Computed values

Crystal	Symmetry	Method	Result
Np2O2Se	P-3m1	DFT (r2SCAN)	shortest Np–O bond length 2.37 angstrom; shortest Np–Se bond length 3.06 angstrom
ErV₂Al₂₀	Fd3̄m, #227	DFT (r2SCAN)	shortest V–Al bond length 2.55 angstrom; nearest-neighbour spacing d(Al–Al) 2.68 angstrom; shortest Er–Al bond length 3.11 angstrom
CaPbCdO₂Cl₂	Cm, #8	DFT (r2SCAN)	shortest Cd–O bond length 2.09 angstrom; shortest Pb–O bond length 2.25 angstrom; shortest Ca–O bond length 2.28 angstrom; shortest Cd–Cl bond length 2.71 angstrom; shortest Ca–Cl bond length 2.98 angstrom
VAt₂Cl	Cmcm, #63	r2SCAN+rVV10	shortest V–Cl bond length 2.37 angstrom; shortest V–At bond length 2.85 angstrom
Sr₂ScRh₄Sn₃	P4̄m2, #115	DFT (r2SCAN)	shortest Rh–Sn bond length 2.62 angstrom; shortest Sc–Rh bond length 2.69 angstrom; shortest Sr–Sn bond length 3.39 angstrom
Ca2IrSb2	C2/m	r2SCAN+rVV10	shortest Ir–Sb bond length 2.62 angstrom; shortest Ca–Ir bond length 3.10 angstrom; shortest Ca–Sb bond length 3.20 angstrom
TiZnIn	P6₃/mmc, #194	DFT (r2SCAN)	shortest Zn–In bond length 2.60 angstrom; shortest Ti–Zn bond length 3.00 angstrom
Rb2ZnGeCl6	R-3	r2SCAN+rVV10	shortest Zn–Cl bond length 2.45 angstrom; shortest Ge–Cl bond length 2.61 angstrom; shortest Rb–Cl bond length 3.43 angstrom
LaScB12	P4/mmm	DFT (r2SCAN)	nearest-neighbour spacing d(B–B) 1.61 angstrom; shortest Sc–B bond length 3.00 angstrom; shortest La–B bond length 3.02 angstrom
C5H4ClGeNOS	P21/c	r2SCAN+rVV10	shortest H–C bond length 1.08 angstrom; shortest N–C bond length 1.35 angstrom; shortest N–O bond length 1.35 angstrom; shortest C–S bond length 1.72 angstrom; shortest Ge–O bond length 1.94 angstrom; shortest Ge–Cl bond length 2.37 angstrom
Pd₈BiP₂	C2/m, #12	DFT (r2SCAN)	shortest Pd–P bond length 2.34 angstrom; shortest Pd–Bi bond length 2.77 angstrom
Hf₄InAlC₂	P3̄m1, #164	DFT (r2SCAN)	shortest Hf–C bond length 2.25 angstrom; shortest Hf–Al bond length 3.00 angstrom; shortest Hf–In bond length 3.13 angstrom
CrRh₄CuAl₂	P4/mmm, #123	DFT (r2SCAN)	shortest Cr–Rh bond length 2.57 angstrom; shortest Rh–Al bond length 2.57 angstrom; shortest Rh–Cu bond length 2.58 angstrom
DyHg₃	P6₃/mmc, #194	DFT (r2SCAN)	nearest-neighbour spacing d(Hg–Hg) 3.11 angstrom; shortest Dy–Hg bond length 3.12 angstrom
LiNpO₂(AsO₄)	P1̄, #2	DFT (r2SCAN)	shortest As–O bond length 1.67 angstrom; shortest Np–O bond length 1.77 angstrom; shortest Li–O bond length 2.01 angstrom
WMnNi6	P4/mmm	DFT (r2SCAN)	nearest-neighbour spacing d(Ni–Ni) 2.51 angstrom; shortest W–Ni bond length 2.51 angstrom; shortest Mn–Ni bond length 2.53 angstrom
Y₂SnAt₂	R3̄m, #166	r2SCAN+rVV10	shortest Y–Sn bond length 3.04 angstrom; shortest Y–At bond length 3.26 angstrom
NaPb2IO6	Fm-3m	DFT (r2SCAN)	shortest I–O bond length 1.87 angstrom; shortest Na–O bond length 2.21 angstrom; shortest Pb–O bond length 2.89 angstrom
RbCoTiTe₃	P2₁/m, #11	r2SCAN+rVV10	shortest Co–Te bond length 2.58 angstrom; shortest Ti–Te bond length 2.70 angstrom; shortest Rb–Te bond length 3.55 angstrom
BaCaZnS₃	Cmcm, #63	DFT (r2SCAN)	shortest Zn–S bond length 2.30 angstrom; shortest Ca–S bond length 2.80 angstrom; shortest Ba–S bond length 3.21 angstrom
CaIrCu	Imma, #74	DFT (r2SCAN)	nearest-neighbour spacing d(Cu–Cu) 2.60 angstrom; shortest Ir–Cu bond length 2.63 angstrom; shortest Ca–Ir bond length 3.06 angstrom
CuZn₆Ga₂	Immm, #71	DFT (r2SCAN)	shortest Cu–Zn bond length 2.43 angstrom; shortest Zn–Ga bond length 2.56 angstrom
Ba₁₂Sr₆Ca	R3̄, #148	DFT (r2SCAN)	shortest Sr–Ca bond length 4.10 angstrom; nearest-neighbour spacing d(Ba–Ba) 4.30 angstrom
Zr₄GaP	P4/mcc, #124	DFT (r2SCAN)	nearest-neighbour spacing d(Ga–Ga) 2.70 angstrom; nearest-neighbour spacing d(P–P) 2.70 angstrom; shortest Zr–P bond length 2.77 angstrom
Ta₄GaSi	I422, #97	DFT (r2SCAN)	shortest Ga–Si bond length 2.54 angstrom; shortest Ta–Ga bond length 2.66 angstrom
Y5PTe4	I4/mmm	r2SCAN+rVV10	shortest Y–P bond length 2.67 angstrom; shortest Y–Te bond length 3.03 angstrom
ScZn₃P₃	P6₃/mmc, #194	DFT (r2SCAN)	shortest Zn–P bond length 2.26 angstrom; shortest Sc–P bond length 2.73 angstrom
Ca₂Si	P6₃/mmc, #194	DFT (r2SCAN)	shortest Ca–Si bond length 2.93 angstrom; nearest-neighbour spacing d(Ca–Ca) 3.41 angstrom
Au₂GaAl₆	Immm, #71	DFT (r2SCAN)	shortest Au–Al bond length 2.58 angstrom; shortest Ga–Al bond length 2.61 angstrom
Ir2Cu3Zn3	Pmmm	DFT (r2SCAN)	nearest-neighbour spacing d(Cu–Cu) 2.53 angstrom; shortest Cu–Zn bond length 2.54 angstrom; shortest Ir–Zn bond length 2.55 angstrom
MoPd3Pt12	P4/mmm	DFT (r2SCAN)	shortest Mo–Pt bond length 2.74 angstrom; nearest-neighbour spacing d(Pt–Pt) 2.74 angstrom; shortest Pd–Pt bond length 2.78 angstrom
La₄AsTe₂Se	P2/m, #10	r2SCAN+rVV10	shortest La–As bond length 3.01 angstrom; shortest La–Se bond length 3.05 angstrom; shortest La–Te bond length 3.25 angstrom